MgSc2Au4In, (11-20) slab, t_film ≈ 12 Å, surface ∥ parent {110}_cubic, outermost In → Al | r²SCAN | WF: 3.99 eV
In7N6As in P1, No. 1, neutral nitrogen vacancy (VN) (site 3 of 6), 28-atom supercell, elemental reference states | PET-OMat-S (machine-learned potential) | defect formation energy: 0.98 eV
CuBiS2 in Fdd2, No. 43, (100) surface plane, film thickness 3.8 Å | HISS | IP: 5.26 eV
Sr3TiAl2O9 in P-3m1, No. 164, neutral oxygen vacancy (VO) (next to 2 Al), 45 atoms/cell | HSE | average DOS within approximately ±0.4 eV of the Fermi level: 0.301 states/eV per atom